Task: estimate the RPBE result for HfO8Si2Ti (space group Immm, #71).
Answer: energy of formation -2.71 eV/atom